Computed values

Pt9PdSb2 [No. 123] was studied in r²SCAN, where its volume equals 16.1 Å³ per atom.

Pa2GdO6 [No. 71] was studied in r²SCAN, where its nearest neighbours (Pa–O) equals 2.30 Å and its nearest neighbours (Gd–O) equals 2.39 Å.